Computed values

Task: estimate the r2SCAN+U result for tetragonal Cd2UF8 (I-42m, #121) (remark: the magnetic order is undecided).
Answer: maximum local moment m_max 1.66 μ_B, Js 0.14 T and lowest energy among non-FM spin configurations, referenced to FM 0.0 meV per magnetic atom

Task: estimate the PBE result for Li5Cu2O4(O2)4 (P2/m).
Answer: maximum local moment m_max 0.50 μ_B, Js 0.29 T, magnitude of the spin polarization at the Fermi level 97 % and lowest energy among non-FM spin configurations, referenced to FM 15 meV per magnetic atom

Q: What does r2SCAN give for tetragonal Fe2Co4AlAs (P4/mmm, #123)?
A: The maximum local moment m_max is 3.13 μ_B, the Js is 1.50 T, the magnitude of the spin polarization at the Fermi level is 100 % and the lowest energy among non-FM spin configurations, referenced to FM is 247 meV per magnetic atom.

Task: estimate the r2SCAN+rVV10 result for Co2ZrSe2I4 (P-3m1).
Answer: maximum local moment m_max 2.50 μ_B and Js 0.00 T

Q: What does r2SCAN give for orthorhombic CeCoGe2 (Cmcm, #63)?
A: The maximum local moment m_max is 0.84 μ_B, the Js is 0.00 T, the magnitude of the spin polarization at the Fermi level is 0.0 % and the lowest energy among non-FM spin configurations, referenced to FM is -16 meV per magnetic atom.

Q: What does r2SCAN give for rhombohedral U4C2N (R-3m, #166) (remark: the magnetic order is undecided)?
A: The maximum local moment m_max is 1.59 μ_B, the Js is 0.00 T, the magnitude of the spin polarization at the Fermi level is 0.0 % and the lowest energy among non-FM spin configurations, referenced to FM is -2.2 meV per magnetic atom.

Task: estimate the r2SCAN+U result for La2ZnCoO6 (R-3).
Answer: maximum local moment m_max 1.07 μ_B, Js 0.00 T and lowest energy among non-FM spin configurations, referenced to FM -3 meV per magnetic atom

Q: What does r2SCAN give for monoclinic Ca2MoO4 (C2/m, #12)?
A: The maximum local moment m_max is 1.08 μ_B, the Js is 0.00 T and the lowest energy among non-FM spin configurations, referenced to FM is -3 meV per magnetic atom.

Q: What does r2SCAN+U give for LiMnVO5 (R32)?
A: The maximum local moment m_max is 2.48 μ_B, the Js is 0.00 T and the lowest energy among non-FM spin configurations, referenced to FM is -1 meV per magnetic atom.

Q: What does r2SCAN give for hexagonal U3W2Co9B4 (P6/mmm, #191)?
A: The maximum local moment m_max is 2.03 μ_B, the Js is 0.13 T and the magnitude of the spin polarization at the Fermi level is 39 %.

Q: What does r2SCAN+U give for monoclinic Cd3Mn2O5 (C2/m, #12)?
A: The maximum local moment m_max is 4.29 μ_B, the Js is 0.00 T and the lowest energy among non-FM spin configurations, referenced to FM is -17 meV per magnetic atom.

Q: What does r2SCAN give for orthorhombic Gd6PdGa3 (Immm, #71)?
A: The maximum local moment m_max is 7.41 μ_B, the Js is 2.16 T, the magnitude of the spin polarization at the Fermi level is 14 % and the lowest energy among non-FM spin configurations, referenced to FM is 18 meV per magnetic atom.

Q: What does r2SCAN give for cubic LiNi3O4 (Pm-3m, #221)?
A: The maximum local moment m_max is 1.43 μ_B, the Js is 0.00 T, the magnitude of the spin polarization at the Fermi level is 0.0 % and the lowest energy among non-FM spin configurations, referenced to FM is -25 meV per magnetic atom.

Q: What does r2SCAN+U+rVV10 give for tetragonal CsTiCl4 (P4/mbm, #127) (remark: the magnetic order is undecided)?
A: The maximum local moment m_max is 0.83 μ_B, the Js is 0.07 T and the lowest energy among non-FM spin configurations, referenced to FM is 0.0 meV per magnetic atom.

Task: estimate the r2SCAN result for monoclinic VO2 (P21/c, #14).
Answer: maximum local moment m_max 1.04 μ_B, Js 0.40 T, magnitude of the spin polarization at the Fermi level 100 % and lowest energy among non-FM spin configurations, referenced to FM 18 meV per magnetic atom

In experiments on La2CuO4 (Cmce), the ordered moment is 0.5 μB (for Cu, neutron diffraction).
Task: estimate the r2SCAN result for T′-phase La2CuO4.
Answer: maximum local moment m_max 0.48 μ_B, Js 0.00 T and lowest energy among non-FM spin configurations, referenced to FM -40.5 meV per magnetic atom